Calculated properties

r2SCAN+rVV10 predicts that a surface In atom (bonded to 4 O, and to Cl of the adsorbate; 1.0 Å below the adsorbate-free surface's top heavy atom) beside intact adsorbed InCl3 on clean amorphous InGaZnO$_{4}$ (θ = 0.86 nm⁻²) (remark: one small patch, and a learned potential made the glass) has a distance from In to its nearest bonded O neighbour of 1.96 Å, a maximum bond distance r$_{max}$(In–O) of 2.40 Å and an interatomic distance of the In-Cl bond (substrate to adsorbate) of 2.63 Å. r2SCAN+rVV10 gives a surface In atom (bonded to 4 O, and to Cl of the adsorbate; 0.9 Å below the adsorbate-free surface's top heavy atom; one of 2 alike) beside the adsorbed product of the step MoO2Cl2 → MoO2Cl* + Cl* on bare bixbyite In2O3(111) (coverage 0.56 per nm²) (remark: the product may have lower forms) a distance from In to its nearest bonded O neighbour of 2.08 Å, a maximum bond distance r$_{max}$(In–O) of 2.11 Å and an interatomic distance of the In-Cl bond (substrate to adsorbate) of 2.70 Å.